Relaxed structures from a DFT study of a neutral N atom on Si's site in Br-covered Si(001)-2×1

They can include metastable forms and reference structures, such as a clean host or a free molecule. Learned potentials proposed many of the starting structures, and made any amorphous part.

A slab (Br16H32NSi223, net moment 1 μB), relaxed in r2SCAN+rVV10 with the first 64 atoms held:
272
Lattice="15.3748 0 0 0 15.3748 0 0 0 32.5" pbc="T T F"
H 1.133 1.922 6
H 2.711 1.922 6
H 4.977 1.922 6
H 6.554 1.922 6
H 8.82 1.922 6
H 10.398 1.922 6
H 12.664 1.922 6
H 14.242 1.922 6
H 1.133 5.766 6
H 2.711 5.766 6
H 4.977 5.766 6
H 6.554 5.766 6
H 8.82 5.766 6
H 10.398 5.766 6
H 12.664 5.766 6
H 14.242 5.766 6
H 1.133 9.609 6
H 2.711 9.609 6
H 4.977 9.609 6
H 6.554 9.609 6
H 8.82 9.609 6
H 10.398 9.609 6
H 12.664 9.609 6
H 14.242 9.609 6
H 1.133 13.453 6
H 2.711 13.453 6
H 4.977 13.453 6
H 6.554 13.453 6
H 8.82 13.453 6
H 10.398 13.453 6
H 12.664 13.453 6
H 14.242 13.453 6
Si 0 1.922 6.968
Si 3.844 1.922 6.968
Si 7.687 1.922 6.968
Si 11.531 1.922 6.968
Si 0 5.766 6.968
Si 3.844 5.766 6.968
Si 7.687 5.766 6.968
Si 11.531 5.766 6.968
Si 0 9.609 6.968
Si 3.844 9.609 6.968
Si 7.687 9.609 6.968
Si 11.531 9.609 6.968
Si 0 13.453 6.968
Si 3.844 13.453 6.968
Si 7.687 13.453 6.968
Si 11.531 13.453 6.968
Si 0 0 8.327
Si 3.844 0 8.327
Si 7.687 0 8.327
Si 11.531 0 8.327
Si 0 3.844 8.327
Si 3.844 3.844 8.327
Si 7.687 3.844 8.327
Si 11.531 3.844 8.327
Si 0 7.687 8.327
Si 3.844 7.687 8.327
Si 7.687 7.687 8.327
Si 11.531 7.687 8.327
Si 0 11.531 8.327
Si 3.844 11.531 8.327
Si 7.687 11.531 8.327
Si 11.531 11.531 8.327
Si 1.922 0 9.68
Si 5.765 0 9.686
Si 9.609 0 9.681
Si 13.453 0 9.687
Si 1.922 3.844 9.68
Si 5.765 3.843 9.687
Si 9.609 3.843 9.681
Si 13.454 3.843 9.689
Si 1.922 7.687 9.681
Si 5.765 7.687 9.688
Si 9.609 7.687 9.682
Si 13.454 7.687 9.688
Si 1.921 11.531 9.681
Si 5.765 11.532 9.687
Si 9.609 11.532 9.682
Si 13.454 11.532 9.689
Si 1.922 1.922 11.033
Si 5.764 1.921 11.047
Si 9.609 1.921 11.037
Si 13.455 1.92 11.05
Si 1.921 5.765 11.037
Si 5.764 5.765 11.048
Si 9.609 5.765 11.037
Si 13.454 5.765 11.05
Si 1.922 9.61 11.037
Si 5.765 9.61 11.048
Si 9.609 9.61 11.037
Si 13.455 9.61 11.05
Si 1.921 13.453 11.036
Si 5.764 13.454 11.048
Si 9.609 13.454 11.037
Si 13.455 13.455 11.05
Si 0.012 1.919 12.401
Si 3.834 1.921 12.399
Si 7.692 1.92 12.399
Si 11.525 1.92 12.401
Si 0.008 5.763 12.404
Si 3.836 5.765 12.401
Si 7.693 5.764 12.4
Si 11.525 5.765 12.401
Si 0.009 9.611 12.404
Si 3.836 9.61 12.401
Si 7.693 9.61 12.401
Si 11.525 9.611 12.402
Si 0.009 13.456 12.405
Si 3.834 13.455 12.4
Si 7.692 13.454 12.4
Si 11.526 13.456 12.401
Si 0.022 0.003 13.769
Si 3.827 0.001 13.76
Si 7.694 0.001 13.76
Si 11.522 0.001 13.764
Si 0.014 3.837 13.761
Si 3.831 3.841 13.759
Si 7.695 3.84 13.758
Si 11.522 3.841 13.759
Si 0.014 7.686 13.761
Si 3.831 7.688 13.759
Si 7.696 7.687 13.757
Si 11.522 7.688 13.759
Si 0.014 11.534 13.763
Si 3.832 11.534 13.759
Si 7.695 11.533 13.759
Si 11.523 11.534 13.759
Si 5.757 0.001 15.093
Si 9.605 0 15.14
Si 13.46 0.006 15.096
Si 1.923 3.837 15.145
Si 5.762 3.839 15.095
Si 9.607 3.838 15.135
Si 13.455 3.836 15.096
Si 1.924 7.687 15.146
Si 5.763 7.687 15.094
Si 9.608 7.688 15.135
Si 13.455 7.687 15.096
Si 1.925 11.536 15.146
Si 5.762 11.536 15.096
Si 9.609 11.537 15.136
Si 13.455 11.537 15.098
Si 1.93 0 15.163
Si 5.756 1.917 16.448
Si 5.759 5.762 16.44
Si 13.461 5.759 16.44
Si 5.76 9.612 16.441
Si 13.459 9.61 16.443
Si 5.757 13.459 16.445
Si 13.466 13.462 16.445
Si 1.931 1.926 16.533
Si 9.602 1.92 16.511
Si 13.455 1.922 16.457
Si 1.923 5.759 16.509
Si 9.605 5.761 16.496
Si 1.925 9.614 16.51
Si 9.608 9.614 16.497
Si 1.934 13.447 16.533
Si 9.605 13.455 16.51
Si 7.643 1.914 17.834
Si 11.555 1.912 17.841
Si 3.875 5.758 17.838
Si 7.65 5.76 17.822
Si 11.564 5.752 17.814
Si 15.346 5.762 17.838
Si 3.877 9.61 17.841
Si 7.653 9.617 17.82
Si 11.562 9.615 17.821
Si 15.347 9.613 17.838
Si 7.642 13.462 17.832
Si 11.572 13.474 17.821
Si 3.889 1.93 17.869
Si 15.343 1.925 17.852
Si 3.893 13.445 17.869
Si 15.347 13.449 17.851
Si 3.903 0 19.224
Si 7.639 -0.001 19.205
Si 11.57 -0.001 19.217
Si 15.331 -0.001 19.207
Si 7.614 3.838 19.182
Si 11.575 3.843 19.189
Si 15.329 3.85 19.212
Si 3.912 3.86 19.232
Si 3.88 7.681 19.185
Si 7.628 7.689 19.162
Si 11.587 7.674 19.156
Si 15.339 7.688 19.189
Si 3.918 11.512 19.231
Si 7.621 11.538 19.182
Si 15.335 11.524 19.213
Si 11.597 11.553 19.159
Si 9.577 3.805 20.428
Si 9.605 7.687 20.398
Si 9.616 11.602 20.379
Si 1.923 0.001 20.473
Si 9.596 -0.001 20.487
Si 1.929 3.85 20.473
Si 1.924 7.684 20.467
Si 1.937 11.524 20.473
Si 5.758 7.679 20.619
Si 13.451 7.687 20.617
Si 13.44 11.529 20.649
Si 5.784 0 20.678
Si 13.435 3.846 20.653
Si 5.794 3.885 20.704
Si 5.797 11.484 20.707
Si 13.454 15.373 20.66
Si 9.645 9.67 21.625
Si 9.629 5.745 21.684
Si 1.925 1.925 21.797
Si 9.596 1.925 21.806
Si 1.935 5.768 21.803
Si 1.946 9.602 21.8
Si 9.6 13.443 21.804
Si 1.925 13.451 21.795
Si 13.421 5.785 22.02
Si 13.424 9.591 22.023
Si 5.785 1.94 22.065
Si 13.456 1.925 22.05
Si 5.831 5.842 22.099
Si 5.814 9.515 22.1
Si 5.782 13.434 22.061
Si 13.449 13.446 22.052
Si 0.073 5.75 23.248
Si 11.367 5.784 23.231
Si 7.956 9.328 23.188
Si 0.078 9.624 23.239
Si 11.367 9.602 23.212
Si 0.102 1.931 23.294
Si 3.754 1.929 23.282
Si 11.433 1.925 23.282
Si 7.794 2.014 23.324
Si 3.756 5.814 23.321
Si 3.755 9.566 23.333
Si 0.1 13.447 23.289
Si 7.79 13.362 23.315
Si 11.427 13.44 23.293
Si 3.752 13.452 23.282
Si 7.631 6.206 23.712
N 8.607 7.715 23.69
Si 10.329 7.694 24.178
Si 0.587 7.689 24.44
Si 0.718 0 24.491
Si 3.133 0.004 24.493
Si 10.806 0 24.492
Si 0.737 3.859 24.497
Si 3.155 3.861 24.484
Si 10.856 3.876 24.467
Si 8.468 4.014 24.528
Si 8.415 11.327 24.485
Si 0.728 11.518 24.489
Si 3.145 11.524 24.485
Si 10.814 11.495 24.475
Si 8.391 15.368 24.497
Si 2.992 7.69 24.569
Br 6.291 6.773 25.476
Br 10.377 7.672 26.4
Br 14.863 7.685 26.382
Br 11.73 3.959 26.506
Br 11.633 11.416 26.538
Br 3.856 0.012 26.592
Br 11.534 0.008 26.592
Br 3.93 3.838 26.566
Br 0.091 3.874 26.622
Br 7.696 11.226 26.586
Br 0.047 11.498 26.603
Br 3.904 11.562 26.574
Br 7.67 15.265 26.597
Br 15.348 15.372 26.584
Br 7.892 3.749 26.664
Br 3.33 7.765 26.773

A slab (Br16H32NSi223, net moment 1 μB), relaxed in r2SCAN+rVV10 with the first 64 atoms held:
272
Lattice="15.3748 0 0 0 15.3748 0 0 0 32.5" pbc="T T F"
H 1.133 1.922 6
H 2.711 1.922 6
H 4.977 1.922 6
H 6.554 1.922 6
H 8.82 1.922 6
H 10.398 1.922 6
H 12.664 1.922 6
H 14.242 1.922 6
H 1.133 5.766 6
H 2.711 5.766 6
H 4.977 5.766 6
H 6.554 5.766 6
H 8.82 5.766 6
H 10.398 5.766 6
H 12.664 5.766 6
H 14.242 5.766 6
H 1.133 9.609 6
H 2.711 9.609 6
H 4.977 9.609 6
H 6.554 9.609 6
H 8.82 9.609 6
H 10.398 9.609 6
H 12.664 9.609 6
H 14.242 9.609 6
H 1.133 13.453 6
H 2.711 13.453 6
H 4.977 13.453 6
H 6.554 13.453 6
H 8.82 13.453 6
H 10.398 13.453 6
H 12.664 13.453 6
H 14.242 13.453 6
Si 0 1.922 6.968
Si 3.844 1.922 6.968
Si 7.687 1.922 6.968
Si 11.531 1.922 6.968
Si 0 5.766 6.968
Si 3.844 5.766 6.968
Si 7.687 5.766 6.968
Si 11.531 5.766 6.968
Si 0 9.609 6.968
Si 3.844 9.609 6.968
Si 7.687 9.609 6.968
Si 11.531 9.609 6.968
Si 0 13.453 6.968
Si 3.844 13.453 6.968
Si 7.687 13.453 6.968
Si 11.531 13.453 6.968
Si 0 0 8.327
Si 3.844 0 8.327
Si 7.687 0 8.327
Si 11.531 0 8.327
Si 0 3.844 8.327
Si 3.844 3.844 8.327
Si 7.687 3.844 8.327
Si 11.531 3.844 8.327
Si 0 7.687 8.327
Si 3.844 7.687 8.327
Si 7.687 7.687 8.327
Si 11.531 7.687 8.327
Si 0 11.531 8.327
Si 3.844 11.531 8.327
Si 7.687 11.531 8.327
Si 11.531 11.531 8.327
Si 1.921 -0.002 9.683
Si 5.766 0 9.687
Si 9.61 0 9.682
Si 13.452 0 9.687
Si 1.922 3.844 9.682
Si 5.766 3.844 9.687
Si 9.61 3.844 9.681
Si 13.453 3.844 9.687
Si 1.922 7.687 9.682
Si 5.766 7.687 9.687
Si 9.61 7.687 9.681
Si 13.453 7.687 9.687
Si 1.921 11.533 9.683
Si 5.766 11.531 9.687
Si 9.61 11.531 9.681
Si 13.452 11.531 9.687
Si 1.922 1.922 11.037
Si 5.767 1.922 11.047
Si 9.61 1.922 11.037
Si 13.452 1.922 11.047
Si 1.921 5.766 11.039
Si 5.766 5.766 11.047
Si 9.61 5.766 11.037
Si 13.452 5.766 11.047
Si 1.922 9.609 11.037
Si 5.767 9.609 11.047
Si 9.61 9.609 11.036
Si 13.452 9.609 11.047
Si 1.919 13.453 11.044
Si 5.768 13.453 11.048
Si 9.61 13.453 11.038
Si 13.45 13.453 11.047
Si 0.005 1.921 12.399
Si 3.839 1.922 12.399
Si 7.696 1.922 12.4
Si 11.525 1.923 12.402
Si 0.004 5.765 12.402
Si 3.838 5.766 12.4
Si 7.695 5.765 12.401
Si 11.525 5.766 12.402
Si 0.005 9.609 12.399
Si 3.839 9.61 12.399
Si 7.696 9.609 12.4
Si 11.525 9.609 12.402
Si 3.841 13.453 12.402
Si 7.696 13.453 12.403
Si 11.525 13.453 12.405
Si 15.372 13.453 12.406
Si 0.002 0.003 13.763
Si 3.838 0.002 13.759
Si 7.701 0.001 13.76
Si 11.521 0.002 13.763
Si 0.006 3.841 13.759
Si 3.836 3.843 13.758
Si 7.7 3.843 13.759
Si 11.521 3.844 13.762
Si 0.006 7.689 13.759
Si 3.836 7.689 13.758
Si 7.7 7.687 13.759
Si 11.521 7.688 13.762
Si 0.002 11.528 13.762
Si 3.838 11.53 13.759
Si 7.7 11.529 13.76
Si 11.521 11.53 13.763
Si 5.771 0.004 15.1
Si 9.611 0.003 15.144
Si 13.447 0.01 15.109
Si 1.921 3.84 15.132
Si 5.768 3.843 15.096
Si 9.61 3.844 15.142
Si 13.451 3.843 15.103
Si 1.921 7.691 15.132
Si 5.769 7.688 15.096
Si 9.61 7.687 15.142
Si 13.451 7.688 15.103
Si 1.921 11.536 15.13
Si 5.771 11.528 15.1
Si 9.611 11.528 15.144
Si 13.447 11.521 15.109
Si 1.921 15.37 15.13
Si 5.77 5.766 16.445
Si 5.77 13.453 16.444
Si 13.46 13.453 16.444
Si 1.918 1.914 16.493
Si 5.773 1.926 16.453
Si 9.609 1.926 16.515
Si 13.438 1.934 16.471
Si 1.92 5.766 16.491
Si 9.61 5.766 16.509
Si 13.454 5.766 16.452
Si 1.918 9.617 16.493
Si 5.773 9.605 16.453
Si 9.609 9.605 16.515
Si 13.438 9.597 16.471
Si 1.928 13.453 16.503
Si 9.612 13.453 16.506
Si 3.869 1.911 17.82
Si 15.348 1.918 17.832
Si 3.87 5.765 17.817
Si 7.659 5.766 17.839
Si 11.562 5.765 17.84
Si 15.351 5.766 17.831
Si 3.869 9.62 17.82
Si 15.348 9.613 17.831
Si 3.882 13.453 17.834
Si 7.659 13.453 17.834
Si 11.571 13.453 17.826
Si 15.352 13.453 17.833
Si 7.663 1.932 17.85
Si 11.543 1.943 17.872
Si 7.663 9.599 17.85
Si 11.543 9.588 17.872
Si 3.898 -0.001 19.193
Si 7.646 0 19.193
Si 3.874 3.838 19.16
Si 15.341 3.84 19.184
Si 7.645 3.858 19.215
Si 11.55 3.881 19.241
Si 3.873 7.694 19.16
Si 7.645 7.673 19.215
Si 11.55 7.65 19.241
Si 15.341 7.691 19.184
Si 3.898 11.532 19.193
Si 7.646 11.531 19.193
Si 11.583 11.538 19.192
Si 15.338 11.533 19.194
Si 11.583 15.368 19.193
Si 15.338 15.372 19.194
Si 9.616 11.546 20.449
Si 9.616 15.36 20.449
Si 1.932 0 20.457
Si 1.931 3.842 20.455
Si 9.58 3.897 20.544
Si 9.58 7.635 20.544
Si 1.931 7.689 20.456
Si 1.932 11.531 20.457
Si 5.775 0.002 20.648
Si 5.737 3.842 20.611
Si 13.47 3.838 20.631
Si 5.737 7.688 20.611
Si 13.47 7.694 20.631
Si 5.775 11.529 20.647
Si 13.461 11.538 20.641
Si 13.461 15.368 20.641
Si 1.943 1.922 21.784
Si 9.642 1.909 21.757
Si 1.947 5.765 21.78
Si 1.943 9.609 21.785
Si 9.642 9.622 21.757
Si 1.927 13.453 21.784
Si 9.6 13.453 21.795
Si 5.655 5.765 21.942
Si 5.776 1.943 22.017
Si 13.472 1.917 22.025
Si 9.617 5.766 22.013
Si 13.537 5.766 21.994
Si 5.776 9.588 22.017
Si 13.472 9.614 22.025
Si 5.779 13.453 22.041
Si 13.451 13.453 22.045
Si 7.815 2.083 23.208
Si 7.815 9.448 23.208
Si 0.112 1.918 23.265
Si 3.768 1.926 23.28
Si 11.46 1.916 23.265
Si 0.136 5.765 23.262
Si 3.75 5.766 23.299
Si 11.604 5.766 23.294
Si 0.113 9.614 23.265
Si 3.768 9.605 23.28
Si 11.461 9.615 23.265
Si 0.103 13.453 23.277
Si 3.756 13.453 23.269
Si 7.787 13.453 23.304
Si 11.422 13.453 23.28
N 8.419 5.766 23.396
Si 8.537 4.166 24.216
Si 8.537 7.366 24.216
Si 0.729 0 24.483
Si 3.142 -0.001 24.48
Si 10.81 0.012 24.48
Si 8.394 0.105 24.469
Si 0.716 3.839 24.476
Si 3.127 3.836 24.5
Si 10.905 3.861 24.465
Si 0.716 7.692 24.475
Si 3.127 7.695 24.5
Si 10.905 7.671 24.465
Si 8.393 11.426 24.469
Si 0.729 11.531 24.483
Si 3.143 11.532 24.482
Si 10.81 11.519 24.48
Br 7.527 4.044 26.182
Br 7.526 7.487 26.182
Br 15.291 3.848 26.548
Br 15.29 7.683 26.547
Br 15.373 0.005 26.58
Br 7.683 0.093 26.577
Br 3.799 3.834 26.619
Br 11.437 3.814 26.621
Br 3.798 7.696 26.62
Br 11.436 7.717 26.621
Br 7.683 11.437 26.576
Br 3.877 11.538 26.578
Br 11.551 11.535 26.574
Br 15.373 11.525 26.58
Br 3.879 15.368 26.576
Br 11.552 15.372 26.574

A slab (Br16H32NSi223, net moment 1 μB), relaxed in r2SCAN+rVV10 with the first 64 atoms held:
272
Lattice="15.3748 0 0 0 15.3748 0 0 0 32.5" pbc="T T F"
H 1.133 1.922 6
H 2.711 1.922 6
H 4.977 1.922 6
H 6.554 1.922 6
H 8.82 1.922 6
H 10.398 1.922 6
H 12.664 1.922 6
H 14.242 1.922 6
H 1.133 5.766 6
H 2.711 5.766 6
H 4.977 5.766 6
H 6.554 5.766 6
H 8.82 5.766 6
H 10.398 5.766 6
H 12.664 5.766 6
H 14.242 5.766 6
H 1.133 9.609 6
H 2.711 9.609 6
H 4.977 9.609 6
H 6.554 9.609 6
H 8.82 9.609 6
H 10.398 9.609 6
H 12.664 9.609 6
H 14.242 9.609 6
H 1.133 13.453 6
H 2.711 13.453 6
H 4.977 13.453 6
H 6.554 13.453 6
H 8.82 13.453 6
H 10.398 13.453 6
H 12.664 13.453 6
H 14.242 13.453 6
Si 0 1.922 6.968
Si 3.844 1.922 6.968
Si 7.687 1.922 6.968
Si 11.531 1.922 6.968
Si 0 5.766 6.968
Si 3.844 5.766 6.968
Si 7.687 5.766 6.968
Si 11.531 5.766 6.968
Si 0 9.609 6.968
Si 3.844 9.609 6.968
Si 7.687 9.609 6.968
Si 11.531 9.609 6.968
Si 0 13.453 6.968
Si 3.844 13.453 6.968
Si 7.687 13.453 6.968
Si 11.531 13.453 6.968
Si 0 0 8.327
Si 3.844 0 8.327
Si 7.687 0 8.327
Si 11.531 0 8.327
Si 0 3.844 8.327
Si 3.844 3.844 8.327
Si 7.687 3.844 8.327
Si 11.531 3.844 8.327
Si 0 7.687 8.327
Si 3.844 7.687 8.327
Si 7.687 7.687 8.327
Si 11.531 7.687 8.327
Si 0 11.531 8.327
Si 3.844 11.531 8.327
Si 7.687 11.531 8.327
Si 11.531 11.531 8.327
Si 1.92 -0.001 9.683
Si 5.765 0 9.688
Si 9.61 -0.001 9.682
Si 13.454 -0.001 9.689
Si 1.921 3.844 9.682
Si 5.766 3.844 9.688
Si 9.61 3.844 9.682
Si 13.454 3.844 9.688
Si 1.921 7.688 9.681
Si 5.765 7.688 9.687
Si 9.61 7.688 9.681
Si 13.453 7.687 9.686
Si 1.921 11.531 9.68
Si 5.765 11.531 9.687
Si 9.61 11.531 9.681
Si 13.454 11.53 9.686
Si 1.919 1.922 11.038
Si 5.765 1.922 11.048
Si 9.611 1.922 11.037
Si 13.455 1.922 11.048
Si 1.92 5.767 11.038
Si 5.765 5.767 11.048
Si 9.611 5.767 11.037
Si 13.454 5.767 11.048
Si 1.92 9.61 11.036
Si 5.765 9.61 11.047
Si 9.611 9.61 11.036
Si 13.453 9.609 11.047
Si 13.457 13.45 11.048
Si 1.916 13.451 11.038
Si 5.765 13.452 11.048
Si 9.612 13.451 11.038
Si 0.006 1.923 12.407
Si 3.835 1.923 12.4
Si 7.695 1.921 12.4
Si 11.527 1.923 12.401
Si 0.006 5.769 12.405
Si 3.835 5.769 12.4
Si 7.695 5.767 12.4
Si 11.527 5.768 12.401
Si 0.005 9.608 12.401
Si 3.834 9.611 12.399
Si 7.695 9.61 12.398
Si 11.527 9.61 12.4
Si 0.005 13.444 12.412
Si 7.695 13.45 12.399
Si 3.832 13.452 12.397
Si 11.531 13.45 12.401
Si 0.009 3.849 13.765
Si 3.83 3.847 13.757
Si 7.699 3.845 13.756
Si 11.525 3.847 13.759
Si 0.009 7.693 13.766
Si 3.831 7.692 13.759
Si 7.699 7.69 13.758
Si 11.524 7.691 13.761
Si 0.007 11.518 13.775
Si 3.826 11.532 13.758
Si 7.699 11.528 13.76
Si 11.527 11.529 13.762
Si 0.008 15.371 13.763
Si 3.829 15.373 13.755
Si 7.7 15.371 13.757
Si 11.529 15.373 13.756
Si 13.454 0 15.105
Si 1.922 3.85 15.143
Si 5.764 3.846 15.089
Si 9.612 3.847 15.135
Si 13.452 3.852 15.105
Si 1.922 7.694 15.144
Si 5.765 7.693 15.092
Si 9.612 7.693 15.137
Si 13.452 7.695 15.106
Si 5.759 11.53 15.087
Si 9.615 11.531 15.137
Si 13.449 11.517 15.119
Si 1.92 15.372 15.141
Si 5.762 15.367 15.086
Si 9.618 15.368 15.13
Si 1.922 11.519 15.153
Si 5.759 1.916 16.426
Si 5.765 5.77 16.437
Si 5.76 9.615 16.442
Si 5.761 13.447 16.439
Si 1.916 1.923 16.504
Si 9.62 1.916 16.488
Si 13.458 1.928 16.452
Si 1.923 5.775 16.511
Si 9.611 5.771 16.502
Si 13.453 5.778 16.457
Si 1.935 9.6 16.536
Si 9.616 9.614 16.508
Si 13.443 9.598 16.487
Si 1.914 13.448 16.508
Si 13.452 13.449 16.455
Si 9.615 13.45 16.506
Si 3.872 1.913 17.82
Si 7.659 1.904 17.792
Si 11.564 1.929 17.833
Si 15.345 1.935 17.848
Si 3.881 5.77 17.834
Si 7.655 5.772 17.821
Si 11.558 5.784 17.841
Si 15.347 5.777 17.844
Si 7.655 9.634 17.815
Si 3.87 13.429 17.827
Si 7.655 13.449 17.823
Si 11.564 13.445 17.845
Si 15.34 13.464 17.846
Si 3.899 9.585 17.871
Si 11.54 9.598 17.882
Si 15.351 9.608 17.859
Si 7.646 3.82 19.134
Si 11.578 0.004 19.184
Si 15.315 0.015 19.21
Si 3.88 3.841 19.168
Si 11.589 3.862 19.183
Si 15.337 3.862 19.21
Si 3.939 7.656 19.246
Si 7.637 7.717 19.157
Si 15.346 7.685 19.223
Si 3.904 11.52 19.213
Si 7.65 11.54 19.197
Si 11.571 11.533 19.229
Si 15.333 11.542 19.204
Si 3.865 15.356 19.164
Si 7.628 15.371 19.169
Si 11.537 7.67 19.258
Si 9.601 0.004 20.42
Si 9.604 3.868 20.405
Si 1.938 3.848 20.466
Si 1.957 7.667 20.482
Si 9.527 7.698 20.51
Si 1.927 11.525 20.465
Si 9.597 11.546 20.495
Si 1.917 15.369 20.457
Si 5.773 3.808 20.573
Si 13.451 3.877 20.648
Si 5.734 15.341 20.598
Si 13.432 0.035 20.663
Si 5.854 7.646 20.7
Si 13.452 7.709 20.657
Si 5.79 11.517 20.661
Si 13.465 11.553 20.664
Si 9.578 1.937 21.71
Si 1.913 1.917 21.782
Si 9.343 5.738 21.791
Si 2.042 5.75 21.819
Si 1.944 9.602 21.791
Si 9.59 9.631 21.839
Si 1.919 13.448 21.788
Si 9.598 13.497 21.794
Si 5.702 1.888 21.955
Si 6.117 5.646 22.012
Si 13.418 5.798 22.044
Si 5.764 13.457 22.034
Si 13.408 1.972 22.057
Si 5.815 9.598 22.069
Si 13.484 9.63 22.056
Si 13.445 13.485 22.053
N 7.796 5.387 22.676
Si 7.712 1.989 23.142
Si 11.298 5.864 23.212
Si 0.08 1.928 23.261
Si 3.733 1.924 23.279
Si 11.345 2.031 23.262
Si 3.973 5.714 23.286
Si 0.132 5.783 23.26
Si 0.138 9.587 23.305
Si 3.78 9.609 23.263
Si 11.456 9.683 23.279
Si 3.746 13.448 23.274
Si 0.096 13.456 23.284
Si 11.421 13.534 23.29
Si 7.773 13.572 23.283
Si 7.799 9.685 23.375
Si 8.156 4.156 23.912
Si 10.54 3.99 24.364
Si 3.27 7.645 24.444
Si 0.712 0.01 24.484
Si 10.779 0.103 24.478
Si 8.371 0.162 24.472
Si 0.699 3.856 24.453
Si 3.127 3.853 24.508
Si 0.84 7.661 24.503
Si 10.892 7.776 24.511
Si 0.729 11.53 24.49
Si 3.143 11.521 24.489
Si 10.811 11.605 24.496
Si 8.4 11.666 24.502
Si 3.126 15.37 24.48
Si 8.538 7.943 24.781
Br 6.995 4.65 25.737
Br 11.97 7.622 26.447
Br 15.135 3.854 26.473
Br 4.143 7.677 26.493
Br 15.369 0.01 26.586
Br 11.541 0.091 26.566
Br 7.638 0.349 26.562
Br 10.807 3.919 26.57
Br 3.864 11.502 26.589
Br 11.53 11.543 26.597
Br 15.351 11.523 26.58
Br 7.662 11.83 26.592
Br 3.869 15.337 26.573
Br 3.628 3.779 26.677
Br 0.292 7.664 26.657
Br 8.067 8.168 26.935
